Within TASK on r2SCAN+rVV10 geometries, a shorted capacitor of polar (Pca21) HfO2 (001) between B-ended TiB2(0001) electrodes (8 cation planes thick, AlB2-type TiB2 strained to fit the film, abrupt single-domain model, polarization counted from cubic fluorite) (remark: the same calculation in r2SCAN+rVV10 missed its lab check; includes any change in the interface's bonding) is found to have an n-type SBH difference between polarization states (away from minus toward the electrode) of -0.93 eV.
a ferroelectric Pca2_1 ZrO₂(001) film sandwiched between Mo(110) electrodes under short-circuit conditions (8 cation planes thick, bcc Mo strained to fit the film, abrupt single-domain model, polarization counted from cubic fluorite, with 1/2 O removed for each outermost cation at its top interface, at the top electrode) was studied in PBEsol on r2SCAN+rVV10 geometries (remark: the same calculation in r2SCAN+rVV10 missed its lab check; includes any change in the interface's bonding), where its n-type SBH difference between polarization states (away from minus toward the electrode) equals 0.26 eV.
Within PBEsol with a finer k-mesh on r2SCAN+rVV10 geometries, a ferroelectric Pca2_1 HfO₂(001) film sandwiched between Ta-terminated TaN(111) electrodes under short-circuit conditions (8 cation layers thick, TaN (NaCl structure) strained to the film's in-plane lattice, single-domain state, abrupt interfaces, polarization zero at cubic fluorite) (remark: the same calculation in r2SCAN+rVV10 missed its lab check; an electrode reconstructed; includes any change in the interface's bonding) is found to have an n-type SBH difference between polarization states (away from minus toward the electrode) of -0.80 eV.
Within r2SCAN+rVV10, a short-circuited Mo(110)/wurtzite Al₀.₆₇Sc₀.₃₃N(0001)/Mo(110) capacitor (8 cation planes thick, ordered alloy with zigzag chains of the rarer cation, bcc Mo strained to fit the film, single domain, with Ti in place of the metal of the electrode's first plane at its top interface, at the top electrode) (remark: this method missed its lab check; an interface reacted; includes any change in the interface's bonding) is found to have an n-type SBH difference between polarization states (away from minus toward the electrode) of -0.37 eV and an effective electrode screening length (λ_eff) of -0.015 angstrom.
Within r2SCAN+rVV10, a metal–ferroelectric–metal stack (P4mm PbTiO₃ (001) film, VN (001) electrodes, short-circuited) (16 cation planes thick, ending in TiO2 below and PbO above, rock-salt VN strained to fit the film, abrupt single-domain model, at the bottom electrode) (remark: this method missed its lab check; the electrode is strained by up to 5.3%; sensitive to spin; carriers spilled into the film in r2SCAN+rVV10, so barriers and fields reflect a pinned band edge, not the interface; electrons in the film probably pin an interface's barrier; sensitive to the k-mesh; includes any change in the interface's bonding) is found to have an n-type SBH difference between polarization states (away from minus toward the electrode) of 0.27 eV.
a ferroelectric Pca2_1 Hf₀.₅Zr₀.₅O₂(001) film sandwiched between W(110) electrodes under short-circuit conditions (8 cation planes thick, ordered alloy, bcc W strained to fit the film, abrupt single-domain model, polarization counted from cubic fluorite, with Ru in place of the metal of the electrode's first plane at its top interface, at the top electrode) was studied in TASK on r2SCAN+rVV10 geometries (remark: the same calculation in r2SCAN+rVV10 missed its lab check; an electrode reconstructed; includes any change in the interface's bonding), where its n-type SBH difference between polarization states (away from minus toward the electrode) equals -0.58 eV.
a wurtzite-phase ZnO (0001) layer between two grounded N-terminated VN (111) contacts (single-domain slab with 8 cation planes, VN in the NaCl structure strained to fit it, atomically abrupt interfaces) was studied in r2SCAN+rVV10 (remark: this method missed its lab check; an electrode reconstructed; a band edge is near the Fermi level in r2SCAN+rVV10, so carriers may spill into the film; includes any change in the interface's bonding), where its n-type SBH difference between polarization states (away from minus toward the electrode) equals 0.74 eV and its effective electrode screening length (λ_eff) equals 0.041 angstrom.
Within LDA on r2SCAN+rVV10 geometries, a ferroelectric Pca2_1 ZrO₂(001) film sandwiched between W(110) electrodes under short-circuit conditions (8 cation planes thick, bcc W strained to fit the film, abrupt single-domain model, polarization counted from cubic fluorite, with 1/2 N added for each outermost cation at its top interface, at the bottom electrode) (remark: the same calculation in r2SCAN+rVV10 missed its lab check; includes any change in the interface's bonding) is found to have an n-type SBH difference between polarization states (away from minus toward the electrode) of -0.31 eV.
a shorted capacitor of wurtzite Al0.67Sc0.33N (0001) between Ti-ended TiN(111) electrodes (8 cation planes thick, ordered alloy with zigzag chains of the rarer cation, rock-salt TiN strained to fit the film, abrupt single-domain model, with Mo in place of the metal of the electrode's first plane at its top interface, at the top electrode) was studied in PBEsol on r2SCAN+rVV10 geometries (remark: the same calculation in r2SCAN+rVV10 missed its lab check; the electrode is strained by up to 5.6%; an electrode reconstructed; includes any change in the interface's bonding), where its n-type SBH difference between polarization states (away from minus toward the electrode) equals -0.73 eV.
Within spin-polarized r2SCAN+rVV10 on geometries relaxed without spin, a short-circuited Pd(001)/PbZr₀.₅Ti₀.₅O₃(001)/Pd(001) capacitor with a tetragonal P4mm film (17 cation monolayers, terminated by (Zr,Ti)O₂ planes, ordered alloy, strained fcc Pd fitted to the film, sharp single-domain model) (remark: the same calculation in r2SCAN+rVV10 missed its lab check; sensitive to spin; includes any change in the interface's bonding) is found to have an n-type SBH difference between polarization states (away from minus toward the electrode) of 1.30 eV.
Within PBEsol on r2SCAN+rVV10 geometries, a shorted capacitor of polar (Pca21) HfO2 (001) between W(110) electrodes (8 cation planes thick, bcc W strained to fit the film, abrupt single-domain model, polarization counted from cubic fluorite, with 1/2 O removed and 1/2 N added for each outermost cation at its top interface, at the top electrode) (remark: the same calculation in r2SCAN+rVV10 missed its lab check; includes any change in the interface's bonding) is found to have an n-type SBH difference between polarization states (away from minus toward the electrode) of 0.35 eV.
a ferroelectric Pca2_1 Hf₀.₅Zr₀.₅O₂(001) film sandwiched between Ti-terminated TiN(111) electrodes under short-circuit conditions (8 cation planes thick, ordered alloy, rock-salt TiN strained to fit the film, abrupt single-domain model, polarization counted from cubic fluorite, with 1/2 O removed and 1/2 F added for each outermost cation at its top interface, at the bottom electrode) was studied in TASK on r2SCAN+rVV10 geometries (remark: the same calculation in r2SCAN+rVV10 missed its lab check; includes any change in the interface's bonding), where its n-type SBH difference between polarization states (away from minus toward the electrode) equals 0.62 eV.
a ferroelectric Pca2_1 Hf₀.₅Zr₀.₅O₂(001) film sandwiched between Mo-terminated MoN(0001) electrodes under short-circuit conditions (ferroelectric: ordered alloy, 8 cation layers, single domain, electrodes: NiAs-type MoN strained to the ferroelectric, interfaces: abrupt, polarization reference: cubic fluorite) was studied in spin-polarized r2SCAN+rVV10 on geometries relaxed without spin (remark: the same calculation in r2SCAN+rVV10 missed its lab check; the electrode is strained by up to 8.1%; includes any change in the interface's bonding), where its n-type SBH difference between polarization states (away from minus toward the electrode) equals -0.88 eV.
Within RPBE on r2SCAN+rVV10 geometries, a shorted capacitor of polar (Pca21) Hf0.5Zr0.5O2 (111) between Ir(111) electrodes (6 cation planes thick, ordered alloy, fcc Ir strained to fit the film, abrupt single-domain model, polarization counted from cubic fluorite, with 1/2 F added for each outermost cation at its top interface, at the top electrode) (remark: the same calculation in r2SCAN+rVV10 missed its lab check; includes any change in the interface's bonding) is found to have an n-type SBH difference between polarization states (away from minus toward the electrode) of -0.12 eV.
a RuAl(110)/Pca2_1-Hf₀.₅Zr₀.₅O₂(001)/RuAl(110) heterostructure under short-circuit boundary conditions (8 cation planes thick, ordered alloy, CsCl-type RuAl strained to fit the film, abrupt single-domain model, polarization counted from cubic fluorite, with 1/2 H added for each outermost cation at its top interface, at the top electrode) was studied in RPBE on r2SCAN+rVV10 geometries (remark: the same calculation in r2SCAN+rVV10 missed its lab check; includes any change in the interface's bonding), where its n-type SBH difference between polarization states (away from minus toward the electrode) equals -0.42 eV.
a short-circuited Pt(001)/BaTiO₃(001)/Pt(001) capacitor with a tetragonal P4mm film (17 cation planes thick, ending in BaO, fcc Pt strained to fit the film, abrupt single-domain model, with Sr in place of all the outermost cations at its top interface, at the top electrode) was studied in PBEsol with a finer k-mesh on r2SCAN+rVV10 geometries (remark: the same calculation in r2SCAN+rVV10 missed its lab check; includes any change in the interface's bonding), where its n-type SBH difference between polarization states (away from minus toward the electrode) equals 0.27 eV.
Within r2SCAN+rVV10, a shorted capacitor of tetragonal (P4mm) PbZr0.5Ti0.5O3 (001) between Ir-ended IrAl(001) electrodes (16 cation planes thick, ending in (Zr,Ti)O2 below and PbO above, ordered alloy, CsCl-type IrAl strained to fit the film, abrupt single-domain model, at the top electrode) (remark: this method missed its lab check; the electrode is strained by up to 5.7%; sensitive to the k-mesh; carriers spilled into the film in r2SCAN+rVV10, so barriers and fields reflect a pinned band edge, not the interface; includes any change in the interface's bonding) is found to have an n-type SBH difference between polarization states (away from minus toward the electrode) of 0.06 eV and an effective electrode screening length (λ_eff) of 0.003 angstrom.
Within r2SCAN+rVV10, a ferroelectric Pca2_1 Hf₀.₅Zr₀.₅O₂(001) film sandwiched between Ni(111) electrodes under short-circuit conditions (8 cation layers thick, ordered alloy, fcc Ni strained to match the film, abrupt interfaces, single domain, polarization relative to cubic fluorite) (remark: this method missed its lab check; includes any change in the interface's bonding) is found to have an n-type SBH difference between polarization states (away from minus toward the electrode) of -0.70 eV and an effective electrode screening length (λ_eff) of -0.049 angstrom.
the CoAl(110)/w-ZnO(0001)/CoAl(110) heterostructure under short-circuit boundary conditions (8 cation planes thick, CsCl-type CoAl strained to fit the film, single domain) was studied in r2SCAN+rVV10 (remark: this method missed its lab check; an interface reacted; carriers spilled into the film in r2SCAN+rVV10, so barriers and fields reflect a pinned band edge, not the interface; includes any change in the interface's bonding), where its n-type SBH difference between polarization states (away from minus toward the electrode) equals -1.20 eV and its effective electrode screening length (λ_eff) equals -0.058 angstrom.
a short-circuited CoSi₂(001)/Hf₀.₅Zr₀.₅O₂(001)/CoSi₂(001) capacitor with a ferroelectric Pca2_1 film and Si-terminated electrodes (8 cation planes thick, ordered alloy, fluorite-type CoSi2 strained to fit the film, abrupt single-domain model, polarization counted from cubic fluorite, with 1 O added for each outermost cation at its top interface, at the bottom electrode) was studied in TASK on r2SCAN+rVV10 geometries (remark: the same calculation in r2SCAN+rVV10 missed its lab check; the electrode is strained by up to 5.1%; an electrode reconstructed; includes any change in the interface's bonding), where its n-type SBH difference between polarization states (away from minus toward the electrode) equals -0.08 eV.
a short-circuited Al(001)/PbTiO₃(001)/Al(001) capacitor with a tetragonal P4mm film (16 cation planes thick, ending in TiO2 below and PbO above, fcc Al strained to fit the film, abrupt single-domain model, at the bottom electrode) was studied in r2SCAN+rVV10 (remark: this method missed its lab check; carriers spilled into the film in r2SCAN+rVV10, so barriers and fields reflect a pinned band edge, not the interface; an electrode reconstructed; sensitive to the k-mesh; includes any change in the interface's bonding), where its n-type SBH difference between polarization states (away from minus toward the electrode) equals 0.33 eV and its effective electrode screening length (λ_eff) equals 0.017 angstrom.
a shorted capacitor of polar (Pca21) HfO2 (001) between Al(111) electrodes (8 cation planes thick, fcc Al strained to fit the film, abrupt single-domain model, polarization counted from cubic fluorite) was studied in r2SCAN+rVV10 (remark: this method missed its lab check; the electrode is strained by up to 7.3%; includes any change in the interface's bonding), where its n-type SBH difference between polarization states (away from minus toward the electrode) equals -0.20 eV and its effective electrode screening length (λ_eff) equals -0.016 angstrom.
Within spin-polarized r2SCAN+rVV10 on geometries relaxed without spin, a shorted capacitor of wurtzite Al0.86Sc0.14N (0001) between Mo-ended MoN(0001) electrodes (8 cation planes thick, ordered alloy with zigzag chains of the rarer cation, NiAs-type MoN strained to fit the film, abrupt single-domain model) (remark: the same calculation in r2SCAN+rVV10 missed its lab check; includes any change in the interface's bonding) is found to have an n-type SBH difference between polarization states (away from minus toward the electrode) of -0.60 eV.
a shorted capacitor of polar (Pca21) ZrO2 (001) between Zr(0001) electrodes (8 cation planes thick, hcp Zr strained to fit the film, abrupt single-domain model, polarization counted from cubic fluorite) was studied in r2SCAN+rVV10 (remark: this method missed its lab check; the electrode is strained by up to 6.2%; an electrode reconstructed; includes any change in the interface's bonding), where its n-type SBH difference between polarization states (away from minus toward the electrode) equals 0.16 eV and its effective electrode screening length (λ_eff) equals 0.013 angstrom.